First-principles data

r²SCAN+U run on FeCrO3 (space group R3c) finished: crystal density = 5.22 g/cm3, E_compound − E_competing phases = 8 meV per atom; vs experiment: FeCrO3 (R-3c): density = 5 g/cm³
r²SCAN+rVV10 run on CaMgP8 (space group P-1) finished: crystal density = 2.44 g/cm3, E_compound − E_competing phases = 30 meV per atom, E_coh = 3.72 eV per atom
r²SCAN+rVV10 run on La₄ThAu₂Bi (space group I4/mcm) finished: crystal density = 9.43 g/cm3, E_compound − E_competing phases = 94 meV per atom, E_coh = 4.87 eV per atom, total density of states (TDOS) at E_F = 0.79 per eV per atom
r2SCAN run on YAg₃Sc₂S₆ (space group P31m) finished: crystal density = 4.45 g/cm3, E_compound − E_competing phases = 10 meV per atom, E_coh = 4.66 eV per atom
r2SCAN run on SrFe₇Sc₁₅InS₃₂ (space group Cm) finished: crystal density = 3.20 g/cm3, E_compound − E_competing phases = 47 meV per atom, E_coh = 5.11 eV per atom
r2SCAN run on YBe₂B₁₃ (space group C2/m) finished: crystal density = 3.22 g/cm3, E_compound − E_competing phases = 145 meV per atom, E_coh = 5.89 eV per atom, total density of states (TDOS) at E_F = 0.06 per eV per atom
r2SCAN run on TlNiCo2S6 (space group P-31m) finished: crystal density = 4.62 g/cm3, E_compound − E_competing phases = 55 meV per atom, E_coh = 3.78 eV per atom, total density of states (TDOS) at E_F = 0.50 per eV per atom
r2SCAN run on CoPd₂ (space group I4/mmm) finished: crystal density = 10.92 g/cm3, E_compound − E_competing phases = -8 meV per atom, E_coh = 4.33 eV per atom, total density of states (TDOS) at E_F = 0.68 per eV per atom
r²SCAN+rVV10 run on Rb₇BaSbTe₃ (space group Immm) finished: crystal density = 3.38 g/cm3, E_compound − E_competing phases = 38 meV per atom, E_coh = 2.63 eV per atom
r2SCAN run on SrCu₇Mn₄Ge₄PSe₁₅ (space group P1) finished: crystal density = 5.08 g/cm3, E_compound − E_competing phases = 85 meV per atom, E_coh = 3.59 eV per atom
r2SCAN run on FePt (space group P4/nmm) finished: crystal density = 14.99 g/cm3, E_compound − E_competing phases = 120 meV per atom, E_coh = 5.39 eV per atom, total density of states (TDOS) at E_F = 0.61 per eV per atom; vs experiment: FePt (P4/mmm): density = 15.5 g/cm³ (equiatomic permanent-magnet alloy)
r2SCAN run on Sm5Ag11In4 (space group I4/m) finished: crystal density = 9.24 g/cm3, E_compound − E_competing phases = 21 meV per atom, total density of states (TDOS) at E_F = 0.46 per eV per atom